Task: estimate the r2SCAN result for LiHfRhGe (F-43m, cubic).
Answer: bulk modulus K 153 GPa

Q: What does PBEsol give for ordered AlP0.625As0.375 (Pm, monoclinic)?
A: The bulk modulus K is 81 GPa.

Task: estimate the MACE-MPA-0 (machine-learned potential) result for MgCd5S4Te2 (P3m1, trigonal).
Answer: bulk modulus K 42 GPa

Q: What does PBEsol give for MoPtAu (Cmmm, orthorhombic)?
A: The bulk modulus K is 241 GPa.

Task: estimate the MACE-MPA-0 (machine-learned potential) result for BaNi3 (R-3m, rhombohedral).
Answer: bulk modulus K 68 GPa

Q: What does r2SCAN give for Pt2Pb3 (P-3m1) (on the lattice of Pt2In3)?
A: The bulk modulus K is 199 GPa.

Q: What does PET-MAD-S 1.6 (machine-learned potential) give for Au5LaS4 (P-1, triclinic)?
A: The bulk modulus K is 29 GPa.

Task: estimate the PET-OMat-S (machine-learned potential) result for In2GeF6 (C2/m, monoclinic).
Answer: bulk modulus K 16 GPa

Q: What does PET-MAD-S 1.6 (machine-learned potential) give for Ba4SiCl4 (C2/m, monoclinic)?
A: The bulk modulus K is 18 GPa.

Task: estimate the PET-OMat-S (machine-learned potential) result for CoAg2Sn4 (C2/m, monoclinic).
Answer: bulk modulus K 70 GPa

Task: estimate the MACE-MPA-0 (machine-learned potential) result for barium lutetium tantalate (P4/mmm, tetragonal).
Answer: bulk modulus K 138 GPa

Q: What does MACE-MPA-0 (machine-learned potential) give for LiBi2NbO6 (R3, rhombohedral)?
A: The bulk modulus K is 51 GPa.

Task: estimate the SevenNet-l3i5 (machine-learned potential) result for NaLi2Ba3SbBi2 (Ima2, orthorhombic).
Answer: bulk modulus K 27 GPa

Task: estimate the HSE06+D3 result for fcc Rn (R-3m starting geometry).
Answer: bulk modulus K 2 GPa

Task: estimate the PBEsol result for Ti3VC2P2 (P-6m2, hexagonal) (P-6m2 configuration, 20% heteroatomic pairs).
Answer: bulk modulus K 211 GPa

Q: What does PET-OMat-S (machine-learned potential) give for ordered Sr0.5Ca0.5CdO2 (I4/mmm, tetragonal)?
A: The bulk modulus K is 87 GPa.

Q: What does PET-OMat-S (machine-learned potential) give for Rb2LiAgBr2Cl2 (Pmm2, orthorhombic)?
A: The bulk modulus K is 17 GPa.

Task: estimate the PET-OMAD-S (machine-learned potential) result for ordered In0.6Ga0.4As0.2Sb0.8 (R3m, rhombohedral).
Answer: bulk modulus K 45 GPa

Task: estimate the PBEsol result for CTi2 (P-3m1, trigonal).
Answer: bulk modulus K 141 GPa

Q: What does PBEsol give for In5Te6 (C2/m, monoclinic)?
A: The bulk modulus K is 40 GPa.

Task: estimate the LDA result for In2S2Se (R-3m, rhombohedral).
Answer: bulk modulus K 50 GPa

Q: What does MACE-MPA-0 (machine-learned potential) give for CrRuIr2 (P4/mmm, tetragonal) (using the NbRuIr2 cell parameters)?
A: The bulk modulus K is 191 GPa.

Task: estimate the SevenNet-l3i5 (machine-learned potential) result for VCrIr6 (P4/mmm, tetragonal).
Answer: bulk modulus K 326 GPa

Q: What does PET-OMat-S (machine-learned potential) give for NbPt6Zn (Amm2)?
A: The bulk modulus K is 213 GPa.